r2SCAN+rVV10 predicts that glassy Y32.3Al8.6O55N4.1 (remark: a learned potential made the glass) has a density of 4.818 g/cm³, a Young's modulus of 117 GPa, a mean coordination of the cations of 5.74, a mean bond length of 2.225 Å and a formation energy of -3.54 eV/atom.
r2SCAN+rVV10 predicts that glassy Si-Ca-O (cation ratio Si:Ca = 78:22) (remark: a learned potential made the glass) has a density of 2.497 g/cm³, a Young's modulus of 67.1 GPa, a mean coordination of the cations of 4.42, a mean bond length of 1.856 Å and a formation energy of -3.06 eV/atom.
r2SCAN+rVV10 predicts that glassy Al21.5Ba10.3Hf7.7La3.4O44.4N12.5 (remark: a learned potential made the glass) has a density of 5.258 g/cm³, a Young's modulus of 87.5 GPa, a mean coordination of the cations of 5.25, a mean bond length of 2.254 Å and a formation energy of -2.89 eV/atom.
r2SCAN meta-GGA gives amorphous Zr63Y30Si7 oxide (remark: a learned potential made the glass) a static dielectric constant of 21.7.
r2SCAN with HSE06's shift gives amorphous Al57Y33Ti10 oxide (remark: a learned potential made the glass) a calculated Tauc gap of 4.57 eV and a refractive index at 633 nm of 1.845.
r2SCAN meta-GGA predicts that glassy IGZO (Zn:In:Ga = 80:15:5) (remark: a learned potential made the glass) has a static dielectric constant of 13.3.
r2SCAN meta-GGA gives melt-quenched amorphous Ni-W-Si (24 at.% W and 20 at.% Si, balance Ni) (remark: a learned potential made the glass) a density of 11.34 g/cm³, a mean coordination of 12.2, a mean bond length of 2.569 Å and a formation energy of -0.124 eV/atom.
r2SCAN with HSE06's shift gives amorphous As22Ag10Se68 (remark: a learned potential made the glass) a refractive index at 1550 nm of 3.146.